formula; space group; method; reflectance dip wavelength [nm]; dip reflectance [%]
cubic Mg3Pt2In; Fd-3m; r²SCAN; 450; 54
tetragonal BaAuAl2Sn; I4mm; r²SCAN; 490; 53
orthorhombic Ag4ZnAl; Cmmm; r²SCAN; 510; 52
trigonal Ba9Pb3N2; P-3m1; r²SCAN; 480; 39
Y2NiIr3; R-3m; r²SCAN; 570; 56
hexagonal Tb5NiPb3; P6_3/mcm; r²SCAN; 570; 43
monoclinic La3NiIr; C2/m; r²SCAN; 440; 45
Y2MgNi2; Immm; r²SCAN; 460; 49